r2SCAN+rVV10 run on Ag3TeSe3Br (space group R3m) finished: CBM effective mass = 0.25 mₑ
r2SCAN+rVV10 run on C12H21NO2 (space group No. 2) finished: CBM effective mass = 5.20 mₑ